{"formula": "H diffusion along the Σ17 (410)[001] symmetric tilt grain boundary in fcc Cu", "xc": "DFT-r2SCAN", "remark": "this method missed its lab check", "migration barrier of the interstitial H (along [001]) [eV]": 0.16, "migration barrier of the interstitial H (along [1-40]) [eV]": 0.55}
{"formula": "lattice diffusion of H in Ru", "xc": "rev-vdW-DF2", "remark": "the same calculation in r2SCAN missed its lab check", "migration barrier of the interstitial H [eV]": 0.50}
{"formula": "H diffusion along a Σ9 symmetric tilt grain boundary in bcc W with (114) boundary plane and [1-10] tilt axis", "xc": "DFT-r2SCAN", "remark": "this method missed its lab check", "migration barrier of the interstitial H (along [1-10]) [eV]": 0.24, "migration barrier of the interstitial H (along [22-1]) [eV]": 1.12}
{"formula": "lattice diffusion of H in Ir", "xc": "rev-vdW-DF2", "remark": "the same calculation in r2SCAN missed its lab check", "migration barrier of the interstitial H [eV]": 0.31}